Simulation summary

Q: What does r2SCAN+rVV10 give for Ba₂AmS₆ [P4₂/nmc]?
A: The ⟨q_Bader⟩(Ba) is 1.50 e, the ⟨q_Bader⟩(Am) is 1.80 e and the ⟨q_Bader⟩(S) is -0.80 e.

Q: What does r2SCAN+rVV10 give for KLaTe2 [R-3m]?
A: The ⟨q_Bader⟩(K) is 0.80 e, the ⟨q_Bader⟩(La) is 1.76 e and the ⟨q_Bader⟩(Te) is -1.28 e.

Q: What does r2SCAN meta-GGA give for ordered Ba₁.₅Sr₀.₅MgSi₂O₇ [Cm]?
A: The ⟨q_Bader⟩(Ba) is 1.64 e, the ⟨q_Bader⟩(Sr) is 1.67 e, the ⟨q_Bader⟩(Mg) is 1.76 e, the ⟨q_Bader⟩(Si) is 3.30 e and the ⟨q_Bader⟩(O) is -1.66 e.

Task: estimate the r2SCAN+rVV10 result for ordered Ba₁.₅Ca₀.₅LaTe₃ [C2/m].
Answer: ⟨q_Bader⟩(Ba) 1.31 e, ⟨q_Bader⟩(Ca) 1.46 e, ⟨q_Bader⟩(La) 1.64 e and ⟨q_Bader⟩(Te) -1.44 e